{"compound": "hexagonal AcCsTe2", "space_group": "P6_3/mmc, No. 194", "method": "PET-MAD-S 1.6 (machine-learned potential)", "lowest ω_opt(Γ) (< 0 if imaginary) [cm-1]": 23.79}
{"compound": "orthorhombic SSeTe4Zn6", "space_group": "I222, No. 23", "system": "-2.4% biaxial strain in the (010) plane", "method": "Stillinger-Weber (force field)", "remark": "doubtful: it relaxed to a cell whose proportions differ from the given one's by over 8%", "lowest ω_opt(Γ) (< 0 if imaginary) [cm-1]": 46.43}
{"compound": "hexagonal Hf2N2Se", "space_group": "P6_3/mmc, No. 194", "system": "+1.5% biaxial strain in the (0001) plane, other dimensions held", "method": "PET-OMat-S (machine-learned potential)", "lowest ω_opt(Γ) (< 0 if imaginary) [cm-1]": 49.10}
{"compound": "tetragonal AgCa2GaTe4", "space_group": "I-42m, No. 121", "method": "DFT (r2SCAN)", "lowest ω_opt(Γ) (< 0 if imaginary) [cm-1]": 29.44}